DFT results

At the PBEsol on rescaled r²SCAN geometries level, (10-10) cleavage through a layer of substitutional P on N sites in NTa (space group P-6m2) (WC-type, P at 2.95 atoms/nm² (1 per 4 primitive cells of the plane), neutral cell, cleavage between planes 1.70 Å apart, N outermost on one fracture face and Ta on the other) (remark: not checked against measurements; may be of another magnetic state; the guest affects this cut only indirectly) shows a change in rigid work of separation per P atom relative to the pure crystal of -0.92 eV, a rigid-block cohesive strength estimated at the separation of maximum traction in r2SCAN of 59.5 GPa and a relative change in maximum cleavage stress with respect to the pristine crystal, estimated at the separation where the r²SCAN traction peaks of -5.4 %.